Calculated properties

With G0W0@ωB97X-D3(BJ)//ωB97X-D3(BJ), we obtain for gaseous Si3Cl8 (name: octachlorotrisilane) (remark: not checked against measurements) an ionisation energy of occupied level 14, counted from the highest, degenerate levels grouped of 25.6 eV, an ionisation energy of occupied level 15, counted from the highest, degenerate levels grouped of 26.5 eV and an ionisation energy of occupied level 16, counted from the highest, degenerate levels grouped of 26.8 eV. Calculations on gaseous InCl2(NMe2) (name: dichloro(dimethylamido)indium) with G0W0@ωB97X-D3(BJ)//ωB97X-D3(BJ) (remark: not checked against measurements) yield an ionisation energy of occupied level 14, counted from the highest, degenerate levels grouped of 23.2 eV, an ionisation energy of occupied level 15, counted from the highest, degenerate levels grouped of 24.0 eV, an ionisation energy of occupied level 16, counted from the highest, degenerate levels grouped of 24.3 eV, an ionisation energy of occupied level 17, counted from the highest, degenerate levels grouped of 25.6 eV, an ionisation energy of occupied level 18, counted from the highest, degenerate levels grouped of 26.0 eV and an ionisation energy of occupied level 19, counted from the highest, degenerate levels grouped of 26.0 eV. With G0W0@ωB97X-D3(BJ)//ωB97X-D3(BJ), we obtain for gaseous SnCl3(OMe) (name: trichloro(methoxo)tin) (remark: not checked against measurements) an ionisation energy of occupied level 14, counted from the highest, degenerate levels grouped of 31.0 eV. With G0W0@ωB97X-D3(BJ)//ωB97X-D3(BJ), we obtain for gaseous ZnCl2(C2H4) (name: dichloro(ethylene)zinc) (remark: not checked against measurements) an ionisation energy of occupied level 14, counted from the highest, degenerate levels grouped of 24.5 eV and an ionisation energy of occupied level 15, counted from the highest, degenerate levels grouped of 26.1 eV. With G0W0@ωB97X-D3(BJ)//ωB97X-D3(BJ), we obtain for gaseous SbCl2(OSiMe3) (name: dichloro(trimethylsiloxo)antimony) (remark: not checked against measurements) an ionisation energy of occupied level 14, counted from the highest, degenerate levels grouped of 18.7 eV, an ionisation energy of occupied level 15, counted from the highest, degenerate levels grouped of 22.1 eV, an ionisation energy of occupied level 16, counted from the highest, degenerate levels grouped of 23.0 eV, an ionisation energy of occupied level 17, counted from the highest, degenerate levels grouped of 24.6 eV, an ionisation energy of occupied level 18, counted from the highest, degenerate levels grouped of 25.3 eV and an ionisation energy of occupied level 19, counted from the highest, degenerate levels grouped of 30.1 eV. Calculations on gaseous GaCl(NH2)2 (name: diamidochlorogallium) with G0W0@ωB97X-D3(BJ)//ωB97X-D3(BJ) (remark: not checked against measurements) yield an ionisation energy of occupied level 14, counted from the highest, degenerate levels grouped of 27.4 eV. Calculations on gaseous SbMe2(NEt2) (name: (diethylamido)dimethylantimony) with G0W0@ωB97X-D3(BJ)//ωB97X-D3(BJ) (remark: not checked against measurements) yield an ionisation energy of occupied level 14, counted from the highest, degenerate levels grouped of 17.1 eV, an ionisation energy of occupied level 15, counted from the highest, degenerate levels grouped of 18.9 eV, an ionisation energy of occupied level 16, counted from the highest, degenerate levels grouped of 20.6 eV, an ionisation energy of occupied level 17, counted from the highest, degenerate levels grouped of 21.9 eV, an ionisation energy of occupied level 18, counted from the highest, degenerate levels grouped of 22.5 eV and an ionisation energy of occupied level 19, counted from the highest, degenerate levels grouped of 22.8 eV. Calculations on gaseous SiMe(NEt2) (name: (diethylamido)(methyl)silicon) with G0W0@ωB97X-D3(BJ)//ωB97X-D3(BJ) (remark: not checked against measurements) yield an ionisation energy of occupied level 14, counted from the highest, degenerate levels grouped of 21.0 eV, an ionisation energy of occupied level 15, counted from the highest, degenerate levels grouped of 22.1 eV, an ionisation energy of occupied level 16, counted from the highest, degenerate levels grouped of 23.2 eV, an ionisation energy of occupied level 17, counted from the highest, degenerate levels grouped of 24.5 eV and an ionisation energy of occupied level 18, counted from the highest, degenerate levels grouped of 27.8 eV.